First-principles data

When NaNbO3 (space group R3m) (+1.5% biaxial strain in the (0001) plane, other dimensions held) is calculated with PBE+D3(BJ)-ATM+SOC, the strain energy Es is 5.767 meV atom⁻¹ and the half-trace of the in-plane stress tensor (compression negative) is 4.672 GPa.